First-principles data

Calculations on Ru3MoSi2 in P4/mmm with SG4 yield a minimum optical phonon frequency ω_min at the Γ point (imaginary modes negative) of 91.84 cm-1.